{"formula": "hydroxylated α-cristobalite SiO₂(101) (4.9 OH/nm², single silanols)", "case": "etch step (*O)3SiBr + HF(g) + H2O(g) → (*O)2SiBrF + *OH + H2O(g) (HF breaking the Si-O back bond, with H2O as the proton's relay), 1.63 nm² cell", "xc": "rev-vdW-DF2//r²SCAN+rVV10", "remark": "not checked against measurements", "total binding energy of the two coadsorbed reactants relative to the free molecules and surface (negative if bound) [eV]": -1.31, "ΔE_rxn with reactants and products at infinite separation [eV]": 0.73, "rxn energy (sep. reactants → sep. products, best site found) [eV]": -0.36, "reaction energy before product desorption (relative to isolated reactants) [eV]": 0.03}